First-principles data

single Mo adatom on clean GaN(10-10) / PBEsol (remark: the same calculation in r2SCAN+rVV10 missed its lab check on barriers; the adatom is metastable, as it's lower once it enters or rearranges the surface; assumes that the spin changes freely along the path) / E_a for hopping along the second-fastest diffusion direction 2.376 eV
single Al atom adsorbed on clean orthorhombic NiSi(010) (Pnma axes, b shortest) / rev-vdW-DF2 (remark: the same calculation in r2SCAN+rVV10 missed its lab check on barriers; probably depends on the cell's size; the thin slab distorts; the surface is metastable, as it has a lower form) / E_a for hopping along the second-fastest diffusion direction 1.135 eV
one Au adatom on H/Si(100)-(2×1) with H–Si–Si–H dimers / PBEsol (remark: the same calculation in r2SCAN+rVV10 missed its lab check on barriers; it has partly or wholly broken a bond of the surface) / E_a for hopping along the second-fastest diffusion direction 0.838 eV